Crystal  Symmetry  Case  Method  Remark  Result
double perovskite TaAlSr2O6  Fm-3m, No. 225  In(Al) center, substitution level 1/4  BEEF-vdW  -  computed occupied-unoccupied gap 3.845 eV
Sr2CaO3  Fddd  Sc substituting for Ca, 1 in 4  MACE-MPA-0 (machine-learned potential)  -  energy of substitution -0.57 eV
In2SSe2  C2/m, No. 12  2D form, layer number N = 1  HSE06+D3(BJ)  -  CBM depth below vacuum 4.27 eV
Cs3Au2I  P4/mmm  Zn substituting for Au, 25% Zn  TASK  -  maximum spin magnetic moment on a single atom 0.073 μB
Sc2Sr3O5Te  P4/mmm, No. 123  -  B3PW91  -  computed largest energy gap near the Fermi level 3.632 eV; computed occupied-unoccupied gap 3.632 eV
In2ZrI6  R-3  -  r2SCAN+rVV10  -  computed direct gap Eg,dir 1.598 eV
Mg2Y3Au3In  Cm  Pd substituting for Au (next to 2 In, 4 Mg and 3 Y), 1 in 9  HSE06  -  energy of substitution -0.24 eV
strontium chromium fluoride (SrCrF5)  C2/c, No. 15  V(F)[0] center (site 1 of 3), supercell size: 28 atoms  r2SCAN+rVV10  -  M_tot per cell 13 μB; maximum spin magnetic moment on a single atom 2.762 μB
Sn2TaS4Se2  P-3m1, No. 164  Ga(Sn) center, substitution level 1/8  HSE06+D3(BJ)  doubtful: it includes the strain energy of another functional's geometry  energy of substitution 0.24 eV
AcCsSSe  R3m, No. 160  -  DD-RSH-CAM  -  computed largest energy gap near the Fermi level 4.128 eV; computed occupied-unoccupied gap 4.128 eV
cubic CaSiO3 perovskite  -  S(O) center, substitution level 1/24  HSE06  -  computed largest energy gap near the Fermi level 4.320 eV; computed occupied-unoccupied gap 4.320 eV
stannite-type ZnCu2SiTe4  -  Ag(Cu) center, substitution level 1/8  SOGGA11  doubtful: it includes the strain energy of another functional's geometry  energy of substitution 0.31 eV
As2O3  C2, No. 5  2D form, 2 monolayers  r2SCAN+rVV10  -  CBM depth below vacuum 2.04 eV
Zr5TaGe4  P4/m  -  LAK  -  DOS near EF (about ±0.4 eV) 0.580 states/eV per atom
intermetallic Zr4Ti2NbBi  Amm2, No. 38  -  r²SCAN  -  heat of formation -0.05 eV/atom
intermetallic ScZnGaAl  Pmmm, No. 47  Ti(Sc) center, substitution level 1/8  BEEF-vdW  -  DOS near EF (about ±0.4 eV) 0.325 states/eV per atom
Hf4PdGa  P4/mcc  Cd substituting for Pd, 1 in 4  HSE06  -  energy of substitution 2.22 eV
ordered ScP0.5As0.5  P6_3/mmc, No. 194  V(P)[0] center, 32-atom host supercell, chemical potentials taken from the elemental phases  BEEF-vdW  doubtful: it includes the strain energy of another functional's geometry  defect formation enthalpy ΔHf 3.45 eV
intermetallic AgIr2Cu21  P2/m, No. 10  -  PET-MAD-S 1.6 (machine-learned potential)  -  Hill-averaged shear modulus GH 56.90 GPa; Hill Young's modulus EH 151.1 GPa; max. Γ phonon freq. (computed cell) 243.9 cm⁻¹; formation energy referenced to the Pmmm phases of AgCu7 and IrCu7 -0.012 meV/atom; Poisson's ratio νH in the Hill approximation 0.328; polycrystalline longitudinal elastic wave velocity vl 4.600 km s⁻¹
intermetallic Mn5Co2  C2/c, No. 15  -  SOGGA  -  DOS near EF (about ±0.4 eV) 1.188 states/eV per atom
intermetallic VIr3  Pm-3m, No. 221  Zr(V) center, 25% Zr doping  r2SCAN+SOC  -  DOS near EF (about ±0.4 eV) 0.542 states/eV per atom
Al5NP3As  Imm2, No. 44  -  GGA-PBEsol  -  electron band mass 0.27 m0
vacancy-ordered double perovskite TiK2Cl6  -  (111) surface, 16.9-Å-thick slab  HSE06  -  CBM depth below vacuum 4.12 eV
intermetallic CoPd2  C2/m, No. 12  (001) surface, 11.9-Å-thick slab  HSE06  -  vacuum work function 4.56 eV
scandium telluride (Sc3Te4)  C2/m, No. 12  (110) surface, 3.9-Å-thick slab  HSE12  -  vacuum work function 3.83 eV
PtNi6Ge  P-6m2  neutral N interstitial, 24-atom cell, from the pure elements  GGA-PBEsol  -  defect formation enthalpy ΔHf 0.19 eV
strontium titanium osmium oxide (Sr2TiOsO6)  Fm-3m, No. 225  V(Os)[0] center, 40-atom host supercell, chemical potentials taken from the elemental phases  rMS-RPBEl  doubtful: it includes the strain energy of another functional's geometry  defect formation enthalpy ΔHf 2.07 eV
intermetallic Sr2PtPd3  R-3m, No. 166  Ga(Pt) center, substitution level 1/4  LDA  doubtful: it includes the strain energy of another functional's geometry  energy of substitution -0.10 eV
Ca4PBr5  C2/m, No. 12  (010) surface, 4.2-Å-thick slab  LDA  -  CBM depth below vacuum 3.29 eV
barium palladium sulfide (BaPdS2)  Cmcm, No. 63  (110) surface, 11.3-Å-thick slab  GGA-PBEsol  -  ionization energy 3.36 eV
yttrium lutetium oxide (YLuO3)  R-3, No. 148  (10-11) surface, 9.3-Å-thick slab  GAM  -  ionization energy 4.73 eV
potassium palladium arsenide (K4PdAs2)  R-3m, No. 166  (0001) surface, 9.2-Å-thick slab  r²SCAN  -  mean nearest-neighbour distance 2.953 angstrom; distance between the top and bottom atomic planes of the slab 6.873 angstrom; minimum nearest-neighbour distance 2.353 angstrom